Computed values

Task: estimate the HSE06 result for an O vacancy close to the interface of polar 4H-SiC surfaces with nitrided SiO2 (4.6 Å into the amorphous SiO2 film, measured from interface 1 (Si-polar (0001) surface of 4H-SiC in contact with nitrided SiO2), site with 2-fold coordination to Si) (remark: one site in one model; this method missed its lab check).
Answer: isotropic hyperfine coupling constant A_iso of the 29Si nucleus with the most spin density, charge state -1 -987.5 MHz

Task: estimate the HSE06 result for an interstitial H atom near the interface of a SiO2 layer on Si(110) (0.1 Å from interface 2 into the Si, q = +1: bonded to 2 Si, q = -1: bonded to 1 Si) (remark: one site in one model; this method missed its lab check).
Answer: isotropic hyperfine coupling constant A_iso of the 29Si nucleus with the most spin density, charge state 0 -271.7 MHz